DFT results

According to PBEsol ΔSCF on r2SCAN+rVV10 geometries, an N atom (bonded to H, N and C; donating an H bond to O) of intact adsorbed benzotriazole on hydroxylated monoclinic ZrO2(-111) surface (4.5 bridging OH/nm²) (coverage 0.75 per nm²) (remark: not checked against measurements; at best metastable, as a reacted form is lower; a bond of the surface opens) has a core-level N 1s binding-energy shift (relative to N bonded to H, C and N in gaseous benzotriazole) of -1.54 eV.